{"compound": "Al5P3Sb2", "space_group": "Imm2, #44", "method": "r2SCAN meta-GGA", "average volume per atom [A^3/atom]": 24}
{"compound": "Sr3AsSb", "space_group": "Pmmn, #59", "system": "(100) surface, 4.7 Å thick film", "method": "r2SCAN meta-GGA", "ionisation energy [eV]": 2.9}
{"compound": "Sn3AuSb", "space_group": "P2_1/c, #14", "system": "(010) surface, 6.7 Å thick film", "method": "DFT (PBEsol)", "calculated bandgap energy [eV]": 0.0}
{"compound": "PdPtTeSe3", "space_group": "Pc, #7", "system": "(010) surface, 18.0 Å thick film", "method": "HSE12s", "electronic density of states near the Fermi level (within about 0.2 eV) [states/eV per atom]": 0.254}
{"compound": "Pt3Cu5", "space_group": "Cmmm", "method": "r2SCAN meta-GGA", "electronic density of states near the Fermi level (within about 0.4 eV) [states/eV per atom]": 0.647}
{"compound": "TaHfS2Se2", "space_group": "Cm, #8", "system": "bismuth incorporated on the selenium sublattice (Bi(Se)) (next to 3 Ta), 1 out of 12", "method": "HSE06+D3(BJ)", "substitution energy E_sub [eV]": 2.1}
{"compound": "Pd2Pt9Sb", "space_group": "P4/mmm, #123", "system": "gold incorporated on the palladium sublattice (Au(Pd)), 1 out of 8", "method": "DFT (PBEsol)", "electronic density of states near the Fermi level (within about 0.4 eV) [states/eV per atom]": 1.176}
{"compound": "GaZnSc2", "space_group": "Fm-3m, #225", "system": "(110) surface, 7.0 Å thick film", "method": "N12", "work function [eV]": 3.7}
{"compound": "AlGa3Ag4Ba2", "space_group": "C222, #21", "method": "r2SCAN meta-GGA", "a-axis lattice constant [Å]": 6.494, "b [Å]": 6.499, "c lattice constant [Å]": 11.14}
{"compound": "Cu2ZnGeTe4", "space_group": "I-42m", "system": "Si substituting for Ge, 1 in 4", "method": "BEEF-vdW", "remark": "doubtful: it includes the strain energy of another functional's geometry", "substitution energy E_sub [eV]": 0.1}
{"compound": "AgCu", "space_group": "P4mm", "system": "Li substituting for Ag (site 2 of 5), 1 in 20", "method": "r2SCAN meta-GGA", "electronic density of states near the Fermi level (within about 0.4 eV) [states/eV per atom]": 0.274}
{"compound": "kotulskite (PdTe)", "space_group": "P63/mmc", "system": "(10-10) surface, 14.4 Å film", "method": "PET-OMat-S (machine-learned potential)", "specific surface energy [J m⁻²]": 0.4}
{"compound": "SnSi3", "space_group": "P3m1, #156", "system": "neutral tin vacancy (V(Sn)) (site 2 of 3), supercell of 36 atoms", "method": "r2SCAN meta-GGA", "electronic density of states near the Fermi level (within about 0.4 eV) [states/eV per atom]": 0.176}
{"compound": "Pd5Au2Sb", "space_group": "C2/m", "system": "neutral O interstitial, 32-atom cell", "method": "DFT (PBEsol)", "electronic density of states near the Fermi level (within about 0.4 eV) [states/eV per atom]": 0.461}
{"compound": "ZnCd2Te3", "space_group": "Cc, #9", "system": "sulfur incorporated on the tellurium sublattice (S(Te)) (site 2 of 3), 1 out of 18", "method": "PET-MAD-S 1.6 (machine-learned potential)", "substitution energy E_sub [eV]": -0.4}
{"compound": "NiCo2Ta", "space_group": "I-4m2, #119", "system": "(100) surface, 3.6 Å thick film", "method": "PBEsol+DMFT", "highest long-lived on-site d-electron moment in the paramagnetic (PM) phase [μB]": 0.398, "maximum short-time (τ = 0) d-shell moment [μB]": 1.519, "effective mass enhancement": 1.594}
{"compound": "Al3Mn4Ta", "space_group": "P4/mmm, #123", "system": "(110) surface, 8.5 Å thick film", "method": "r2SCAN meta-GGA", "calculated bandgap energy [eV]": 0.0}
{"compound": "Cu4Si", "space_group": "I4/m", "system": "(110) surface, 7.9 Å film", "method": "r2SCAN meta-GGA", "electronic density of states near the Fermi level (within about 0.2 eV) [states/eV per atom]": 0.306}
{"compound": "ZrAsS", "space_group": "Immm, #71", "system": "(100) surface, 7.2 Å thick film", "method": "DFT (PBEsol)", "work function [eV]": 4.3}
{"compound": "HgSe (mercury(II) selenide)", "space_group": "Pmmn, #59", "method": "r2SCAN meta-GGA", "remark": "doubtful: it includes the strain energy of another functional's geometry", "formation enthalpy [eV atom⁻¹]": -0.2, "expt.": "HgSe (cubic, F-43m): formation enthalpy = -59 kJ/mol"}
{"compound": "Ru3Co3Ni2", "space_group": "Pmm2", "method": "PET-OMat-S (machine-learned potential)", "average volume per atom [A^3/atom]": 12}
{"compound": "CuGdOSe", "space_group": "P4/nmm, #129", "method": "HSE06 hybrid DFT", "total magnetic moment per atom [μ_B/atom]": 1.8}
{"compound": "Mo3MgS4", "space_group": "P-1, #2", "system": "calcium incorporated on the magnesium sublattice (Ca(Mg)), 1 out of 4", "method": "HSE06 hybrid DFT", "remark": "doubtful: it includes the strain energy of another functional's geometry", "substitution energy E_sub [eV]": -1.2}
{"compound": "GaZnCuIr", "space_group": "I-4m2, #119", "method": "HSE06 hybrid DFT", "electronic density of states near the Fermi level (within about 0.2 eV) [states/eV per atom]": 0.234, "Fermi-surface average of vF [10⁵ m/s]": 9.167}
{"compound": "AuSbS2", "space_group": "P-1, #2", "system": "neutral antimony vacancy (V(Sb)), supercell of 32 atoms", "method": "r2SCAN+D3(BJ)-ATM", "net spin magnetic moment per cell [μB]": 1, "largest local magnetic moment (spin contribution) [μB]": 0.227}
{"compound": "MoTaN", "space_group": "P4/nmm, #129", "system": "(101) surface, 11.4 Å thick film", "method": "HSE06 hybrid DFT", "work function [eV]": 4.7}
{"compound": "X1-lutetium monosilicate", "system": "selenium incorporated on the oxygen sublattice (Se(O)) (site 2 of 5), 1 out of 20", "method": "DFT (PBEsol)", "substitution energy E_sub [eV]": 4.5}
{"compound": "ReCr2O6", "space_group": "P42/mnm", "system": "(100) surface, 9.0 Å film", "method": "HISS", "largest local magnetic moment (spin contribution) [μB]": 2.582}
{"compound": "SrPtAuSn2", "space_group": "P4/nmm", "system": "(100) surface, 7.0 Å film", "method": "BLYP", "remark": "doubtful: it includes the strain energy of another functional's geometry", "specific surface energy [J m⁻²]": 0.5}
{"compound": "TiS3 (titanium trisulphide)", "space_group": "P2_1/m, #11", "system": "manganese incorporated on the sulfur sublattice (Mn(S)) (site 1 of 3), 1 out of 24", "method": "rVV10", "substitution energy E_sub [eV]": 1.1}
{"compound": "RhFeBaP2", "space_group": "I-4m2, #119", "system": "neutral antisite rhodium on the iron sublattice (Rh(Fe)), 25-atom simulation cell, with respect to the elemental phases", "method": "r2SCAN meta-GGA", "defect formation energy [eV]": -1.2}
{"compound": "Mg3CaBa2", "space_group": "P4/mmm, #123", "system": "neutral barium vacancy (V(Ba)), supercell of 24 atoms", "method": "DFT-LDA", "electronic density of states near the Fermi level (within about 0.4 eV) [states/eV per atom]": 0.886}